Computed values

crystal & system & method & remark & ¹⁷O NMR quadrupolar coupling parameter C_Q [MHz] & η (EFG) \\
\hline
InGaZnO4 with an amorphous structure & O atom (bonded to 2 In, 1 Ga and 1 Zn; 3.39 Å from the defect) (the lower in coupling of 2 such) at an O vacancy (charge 0; the missing O was bonded to 1 In, 1 Ga and 2 Zn; nearest metals In at 1.7 Å, Zn at 1.9 Å, Zn at 2.1 Å, Ga at 2.6 Å and In at 3.3 Å) & DFT-r2SCAN & such values missed their lab check; a learned potential made the glass & -2.75 & 0.42 \\